Computed values

a mean-field microkinetic model on rev-vdW-DF2 (worse than guessing on published processes) predicts that thermal ALD of NiSi on Ni/Si-terminated NiSi(010) (axis lengths b < a < c) by sequential exposure to Ni(Me-amd)2 and SiH₃Cl (doses: 10 Pa for 2 s then 100 Pa for 10 s, with 5 s purges, Me-amd: N,N'-dimethylacetamidinate) (remark: this model missed its lab check; growth from the precursor alone may be false; the precursor already loosens a ligand as it lands; the model has no sink for the precursor's carbon, so any that stays limits growth; some by-products' volatility is assumed; saturation is unsure, as dense layers rebuild the surface; by-products leave only because the model's crowding weakens their binding; self-limited growth, off the film's composition, with solid Si3N4 favoured; not yet steady) has a net areal density of Ni atoms added per cycle at 100 °C of 4.1 atoms/nm² and a net areal density of Si atoms added per cycle at 100 °C of 8.2 atoms/nm².